FeCoPt (P63/mmc) was studied in DFT-r2SCAN, where its PDOS(EF) of iron 3d orbitals per eV per atom of Fe equals 0.15, its PDOS(EF) of cobalt 3d orbitals per eV per atom of Co equals 0.24 and its PDOS(EF) of platinum 5d orbitals per eV per atom of Pt equals 0.13.

tetragonal Er2 In1 Ni2 (P4/mbm, tetragonal) was studied in DFT-r2SCAN, where its PDOS(EF) of erbium 5d orbitals per eV per atom of Er equals 0.51, its PDOS(EF) of nickel 3d orbitals per eV per atom of Ni equals 0.40, its PDOS(EF) of indium 5s orbitals per eV per atom of In equals 0.030 and its PDOS(EF) of indium 5p orbitals per eV per atom of In equals 0.58.